{"compound": "La2Bi2Ti3O12", "space_group": "Aea2", "method": "r2SCAN meta-GGA", "V/N [Å³ per atom]": 12.9}
{"compound": "CuHg2GaTe4", "space_group": "I-42m", "method": "r²SCAN+rVV10", "bulk modulus B0 [GPa]": 49}
{"compound": "FeIr5", "space_group": "C2/m", "method": "r2SCAN meta-GGA", "mass density [g/cc]": 20.22, "energy above the convex hull of competing phases [meV per atom]": 33, "cohesive energy Ec [eV per atom]": 6.77, "total density of states (TDOS) at EF [per eV per atom]": 0.79}
{"compound": "TiNiCu", "space_group": "P4/nmm", "method": "r2SCAN meta-GGA", "G-modulus [GPa]": 67, "Young's modulus [GPa]": 178}
{"compound": "Zr2Zn2Al", "space_group": "I4/mmm", "method": "r2SCAN meta-GGA", "total magnetic moment per atom [μB/atom]": 0.00}
{"compound": "BaLaO", "space_group": "P4/nmm", "method": "r²SCAN+rVV10", "surface energy γ of the lowest-energy face in its most stable termination [J/m2]": 0.39, "Φ (lowest-energy face, lowest-energy termination) [eV]": 2.91}
{"compound": "LaRhGe2", "space_group": "Cmcm", "method": "r2SCAN meta-GGA", "mass density [g/cc]": 7.76, "energy above the convex hull of competing phases [meV per atom]": -13, "cohesive energy Ec [eV per atom]": 5.21, "total density of states (TDOS) at EF [per eV per atom]": 0.44}
{"compound": "wurtzite-stannite Cu2CdSiSe4", "method": "derived from a search for surface states (r²SCAN+rVV10)", "semi-local surface gap normalised to the bulk value, Eg,surf/Eg,bulk [%]": 100}
{"compound": "Sr3Ga2O6", "space_group": "P1", "method": "r2SCAN meta-GGA", "E_form [eV per atom]": -2.62}
{"compound": "Cu12IrO4(PO4)3", "space_group": "P1", "method": "HSE06 hybrid DFT", "theoretical smallest direct band-gap energy Eg,dir [eV]": 0.26}
{"compound": "disodium disulfate", "space_group": "P-1", "method": "HSE06 hybrid DFT", "theoretical smallest direct band-gap energy Eg,dir [eV]": 7.50}
{"compound": "Mg15ZrSi16O48", "space_group": "Cmm2", "method": "r2SCAN meta-GGA", "E_form [eV per atom]": -2.78}
{"compound": "Lu3Cu3Ga8(100) surface", "space_group": "Immm", "method": "r2SCAN meta-GGA", "surface energy per unit area [J/m2]": 1.17}
{"compound": "Ca4Hf3TiO12", "space_group": "I4mm", "method": "r²SCAN+rVV10", "theoretical VBM–CBM gap [eV]": 3.63}
{"compound": "CaIn2Bi(001) surface", "space_group": "P4/mmm", "method": "r2SCAN meta-GGA", "remark": "on the CaBi side of (001), O next to Ca, H to Bi and Ca", "H2O dissociation barrier starting from the gas-phase molecule at the r2SCAN level [eV]": 0.21, "energy barrier for H2O dissociation from the molecularly adsorbed state (r²SCAN) [eV]": 0.97, "ETS for H2O dissociation in r2SCAN [eV]": 0.206}
{"compound": "CaSnGeO5", "space_group": "P-1", "method": "r2SCAN meta-GGA", "G-modulus [GPa]": 56, "Young's modulus [GPa]": 146}